Calculated properties

Q: What does DFT-r2SCAN give for monoclinic NbTaO$_5$ (space group Pm)?
A: The formation energy is -3.01 eV/atom.

Q: What does r2SCAN+D3(BJ) give for orthorhombic ordered TiBr$_{2.5}$I$_{0.5}$ (space group Amm2)?
A: The formation energy is -1.56 eV/atom.

Task: estimate the DFT-r2SCAN result for trigonal Al$_2$In$_2$PAs$_3$ (space group P3m1).
Answer: formation energy -0.48 eV/atom

Q: What does SevenNet-0 (machine-learned potential) give for orthorhombic ordered GaAs$_{0.5}$Sb$_{0.5}$ (space group Aem2)?
A: The formation energy is -0.23 eV/atom.

Q: What does WC give for tetragonal La$_4$Sr$_4$Ba (space group I4/mmm) (remark: doubtful: it includes the strain energy of another functional's geometry)?
A: The formation energy is 0.13 eV/atom.

Task: estimate the PET-OMat-S (machine-learned potential) result for rhombohedral ZnBe$_3$STe$_3$ (space group R3m).
Answer: formation energy -0.48 eV/atom

Task: estimate the PET-MAD-S 1.6 (machine-learned potential) result for trigonal Ge$_6$SiC (space group P3m1).
Answer: formation energy 0.32 eV/atom

Task: estimate the PET-MAD-S 1.6 (machine-learned potential) result for trigonal Zn$_2$RaP$_2$ (space group P$\bar{3}$m1).
Answer: formation energy -0.67 eV/atom

Task: estimate the PET-OMat-S (machine-learned potential) result for cubic CdPb$_3$S$_4$ (space group P$\bar{4}$3m).
Answer: formation energy -0.42 eV/atom

Task: estimate the PBEsol+SOC result for Hf5Zn4Al (space group P4/mmm).
Answer: formation energy -0.22 eV/atom

Task: estimate the RPA@r2SCAN result for rhombohedral TiB$_3$ (space group R$\bar{3}$m).
Answer: formation energy -0.54 eV/atom

Task: estimate the DFT-r2SCAN result for rhombohedral Al$_4$RhNi$_2$ (space group R$\bar{3}$m).
Answer: formation energy -0.78 eV/atom

Q: What does DFT-PBEsol give for tetragonal K$_2$CP$_2$ (space group I4/mmm)?
A: The formation energy is 0.00 eV/atom.

Task: estimate the PET-MAD-S 1.6 (machine-learned potential) result for trigonal Zn$_3$Pb$_3$S$_2$Se$_4$ (space group P3m1).
Answer: formation energy -0.65 eV/atom

Q: What does r2SCAN+rVV10 give for monoclinic Mg$_3$Sr$_2$BaO$_6$ (space group C2)?
A: The formation energy is -2.88 eV/atom.

Task: estimate the DFT-PBEsol result for tetragonal PdPt$_5$ (space group P4/mmm).
Answer: formation energy -0.01 eV/atom